compound & space group & system & functional & remark & result \\
\hline
HfNi2O6Sn & R3 & - & RPBE & doubtful & hole mass (harmonic mean over directions) 7.274 m_e \\
C2HfSi & P3m1 & +1.5% biaxial strain in the (0001) plane & DFT (PBE) & doubtful & hole mass (harmonic mean over directions) 2.048 m_e; energy relative to the unstrained cell 5.981 meV/atom \\